DFT results

optB88-vdW//r²SCAN+rVV10 predicts that the reaction OctSH → C8H17S* + H* (by S-H scission; OctSH = 1-octanethiol) on amorphous HfO2 with 6.7 OH per nm² (2.39 nm² cell) (remark: r2SCAN+rVV10 missed its lab check on barriers; one patch of a glass that a learned potential made) has an activation barrier from the adsorbed state of 0.43 eV and an energy of the transition state with respect to the separated reactants of -1.24 eV. r²SCAN+rVV10 gives the reaction Ru(PhEt)(Et-chd) → RuC16H22(H)* (in which its Ru-C bond parts, with what it took from the surface in brackets; Ru(PhEt)(Et-chd) = (1-ethyl-1,4-cyclohexadiene)(ethylbenzene)ruthenium) on α-cristobalite SiO2(101) with 4.9 Si-H per nm² (1.63 nm² cell) (remark: this method missed its lab check on barriers; a lower path may exist) an activation barrier from the adsorbed state of 1.58 eV and an energy of the transition state with respect to the separated reactants of 0.95 eV. transition-state theory on rev-vdW-DF2//r²SCAN+rVV10 predicts that the reaction Ta(NtBu)(NMe2)3 → C10H26N4Ta* + H* (by C-H scission; Ta(NtBu)(NMe2)3 = (tert-butylimido)tris(dimethylamido)tantalum) at a full inhibitor layer of butanethiol (bound by BuSH → C4H9S* + ½ H2; 6.1 per nm²) on bare Cu(111) (1.48 nm² cell, gas at 10 Pa) (remark: not checked against measurements; a surface atom is drawn up, over an unknown barrier; from a constrained structure, not a true saddle; with estimated vibrations) has a log10 of the rate constant from the adsorbed state in s⁻¹ at 250 °C of -26.1. r²SCAN+rVV10 gives the reaction SiH3(NiPr2) → SiH2(NiPr2)* + H* (SiH3(NiPr2) = (diisopropylamino)silane) at a full inhibitor layer of aniline (bound by aniline → C6H6N* + ½ H2; 2.7 per nm²), less one molecule per cell, on clean (110) facet of W (A = 1.48 nm² per cell) a q<sub>B</sub>(reacting Si, TS) from Bader charge analysis of 1.57 e and a q<sub>B</sub>(reacting H, TS) from Bader charge analysis of -0.41 e. transition-state theory on r²SCAN+rVV10 gives the reaction Ru(EtCp)2 → C14H17Ru* + H* (by C-H scission; Ru(EtCp)2 = bis(ethylcyclopentadienyl)ruthenium) at a full inhibitor layer of phenylphosphonic acid (bound by PhPO3H2 → PC6H6O3* + ½ H2; 1.9 per nm²), less one molecule per cell, on clean (0001) facet of Ru (cell footprint 1.57 nm², gas pressure set to 10 Pa) (remark: not checked against measurements; with estimated vibrations) an activation energy of the reaction from the adsorbed state, from the local Arrhenius slope at 250 °C of 0.07 eV, a log10 of the prefactor of the reaction from the adsorbed state in s⁻¹ at 250 °C of 13.1, a log10 of the rate constant from the adsorbed state in s⁻¹ at 250 °C of 12.5, a log10 of the reverse rate constant in s⁻¹ at 250 °C of 6.5 and a log10 of the probability of reaction per gas-surface collision at 250 °C of 0.0. transition-state theory on optB88-vdW//r²SCAN+rVV10 predicts that the reaction HfCl4 → HfCl4* (between the inhibitors) at a full inhibitor layer of (dimethylamino)trimethylsilane (bound by SiMe3(NMe2) → SiC5H14N* + ½ H2; 2.0 per nm²) on clean (111) facet of Rh (cell footprint 0.99 nm², gas pressure set to 10 Pa) (remark: not checked against measurements; from a constrained structure, not a true saddle; its electronic state is in doubt; r2SCAN+rVV10's magnetism here may be an artefact; the inhibitors move aside, over an unknown barrier; the top may be a constrained point on the way into the layer; with estimated vibrations) has a log10 of net reaction events per site per second at 150 °C, disregarding competing reactions of -0.3, a log10 of net reaction events per site per second at 250 °C, disregarding competing reactions of -0.5 and a log10 of net reaction events per site per second at 350 °C, disregarding competing reactions of -2.1. r²SCAN+rVV10 predicts that the reaction [C4H9S]* + Si(OH)(OtBu)3 → OH* + [C4H9S]Si(OtBu)3 (Si(OH)(OtBu)3 = tris(tert-butoxy)(hydroxy)silane) at a full inhibitor layer of butanethiol (bound by BuSH → C4H9S* + ½ H2; 5.9 per nm²), less one molecule per cell, on bare Mo(110) (1.54 nm² cell) (remark: not checked against measurements; a surface atom is drawn up, over an unknown barrier; from a constrained structure, not a true saddle) has an energy of the transition state with respect to the separated reactants of 7.11 eV and an activation barrier from the adsorbed state of 7.88 eV. rev-vdW-DF2//r²SCAN+rVV10 gives MoCl5 adsorbed on a full inhibitor layer of butylphosphonic acid (bound by BuPO3H2 → PC4H10O3* + ½ H2; 4.8 per nm²) on clean (111) facet of Pt (A = 1.67 nm² per cell) (remark: not checked against measurements) an adsorption energy of the intact molecule, negative when bound of -0.80 eV. r²SCAN+rVV10 gives the reaction O-H* + HfCl4 → O-HfCl3* + HCl at a full inhibitor layer of trimethoxy(propyl)silane (bound by Si(nPr)(OMe)3 + H* → SiC5H13O2* + CH4O; 2.0 per nm²), less one molecule per cell, on amorphous WO<sub>3</sub> surface bearing 4.1 OH groups per square nanometer, a model of the native oxide on W metal (A = 1.46 nm² per cell) (remark: an unconfirmed saddle; one patch of a glass that a learned potential made) a reacting H···Cl separation at the transition state of 1.50 Å, a reacting Hf···O separation at the transition state of 2.15 Å, a reacting O···H separation at the transition state of 1.26 Å and a reacting Hf···Cl separation at the transition state of 2.84 Å. rev-vdW-DF2//r²SCAN+rVV10 gives tricarbonyl(trimethylenemethane)ruthenium adsorbed on a full inhibitor layer of methanesulfonic acid (bound by MeSO3H → CH3SO3* + ½ H2; 5.6 per nm²), less one molecule per cell, on bare TiN(100) (1.78 nm² cell) (remark: not checked against measurements; its electronic state is in doubt) an adsorption energy of the intact molecule, negative when bound of -0.67 eV. transition-state theory on rev-vdW-DF2//r²SCAN+rVV10 predicts that H2 adsorbed on O-Ru(C<sub>5</sub>H<sub>5</sub>)*-bearing amorphous Ta<sub>2</sub>O<sub>5</sub> (4.7 OH per nm²) from O-H* + Ru(C5H5)2 → O-Ru(C<sub>5</sub>H<sub>5</sub>)* + C5H6 (cell footprint 1.27 nm², gas pressure set to 10 Pa) (remark: not checked against measurements; a bond of the adsorbed molecule is much longer than in the gas; one patch of a glass that a learned potential made; the reference surface relaxed to a lower form; the slab has a lower form) has a log10 of the equilibrium fractional coverage by the intact molecule at 250 °C, ignoring reactions of -7.5. transition-state theory on rev-vdW-DF2//r²SCAN+rVV10 gives the reaction C4H7O2* + H2 → nPrCOOH + H* at a full inhibitor layer of butanoic acid (bound by nPrCOOH + OH* → C4H7O2* + H2O; 4.5 per nm²) on amorphous Al<sub>2</sub>O<sub>3</sub> film surface with an areal OH density of 7.2/nm² (cell footprint 1.11 nm², gas pressure set to 10 Pa) (remark: r2SCAN+rVV10 missed its lab check on layers' densities and losses; one patch of a glass that a learned potential made; the reference surface relaxed to a lower form; the slab has a lower form) an E<sub>A</sub> (Arrhenius) for volatile product desorption at 250 °C of 0.66 eV and a log10 of the rate coefficient for desorption of the gaseous product in s⁻¹ at 250 °C of 10.9.